At the r²SCAN level, Na4U3HfN8 (R-3m) shows a conduction-band density-of-states effective mass of 16 mₑ, an effective density of states for electrons at T = 300 K of 1.6e+21 cm⁻³, a CB1–CB2 separation within the CBM spin channel of 0.00 eV, an effective hole mass of 49 mₑ, a density-of-states mass m_d* for holes of 26 mₑ and an effective DOS N_v (T = 300 K) of 3.3e+21 cm⁻³.